reaction RuH$_2$(PF$_3$)$_4$(g) + 6 Al(C$_2$H$_5$)$_3$(g) → RuAl$_6$(s) + 4 PF$_3$(g) + 18 C$_2$H$_4$(g) + 10 H$_2$(g)
functional: r2SCAN+rVV10//rev-vdW-DF2
remark: this method missed its lab check, putting depositions too far uphill
free energy change of the reaction at 200 °C, 1 bar of each gas: 0.18 eV